Computed values

We ran derived from a search for surface states (r²SCAN) on Al₂InN₃ (Cmc2₁) (remark: may differ on a face or cut of like energy) and found that its bulk bandgap retention at the surface with a semilocal functional is 67 %.
We ran derived from a search for surface states (r²SCAN) on AsP₃Si₂Zn₂ (C2) (remark: may differ on a face or cut of like energy) and found that its bulk bandgap retention at the surface with a semilocal functional is 61 %.